DFT results

HSE06@PBE predicts that rhombohedral lead metatantalate (R3) has a theoretical minimum direct band gap of 4.929 eV.

LDA gives rhombohedral Ga₂Y₅N₇ (R3m) (on the lattice of In5Ga2N7) a theoretical minimum direct band gap of 1.658 eV.

GW (G0W0@PBE) gives rhombohedral NaScF₄ (R3̄m) (+2.4% uniaxial strain along [0001]) a theoretical minimum direct band gap of 10.60 eV.

HSE06 predicts that Li2TiO3 (C2/c) (-2.4% biaxial strain in the (001) plane) has a theoretical minimum direct band gap of 3.977 eV.